Rh8Ni (I4/mmm, No. 139), (001) surface, 5.6 Å slab by r2SCAN -> N(E) within ~0.2 eV of EF 1.628 states/eV per atom
NbMo3 (R-3m, No. 166) by r2SCAN -> unit-cell edge length a 8.991 Å, c lattice constant 2.771 Å, calculated density 9.777 g/cc, nearest-neighbor distance averaged over all atoms 2.755 Å, minimum interatomic distance 2.755 Å